Formula & System & Theory & Remark & Electronic energy change of the reaction, ΔE [eV] & Reaction free energy at 200 °C with each gas at 1 bar [eV] & Reaction free energy at 300 °C with each gas at 1 bar [eV] & Reaction free energy at 400 °C with each gas at 1 bar [eV] \\
\hline
reaction Ru(hfac)2(CO)2(g) + 5/2 CH3OH(g) + 6 O2(g) → Ru(s) + 6 CO2(g) + 17/2 CO(g) + 12 HF(g) & hfac: hexafluoroacetylacetonate & r2SCAN+rVV10//rev-vdW-DF2 & this method missed its lab check, putting depositions too far uphill & -17.98 & -31.14 & -33.68 & -36.21 \\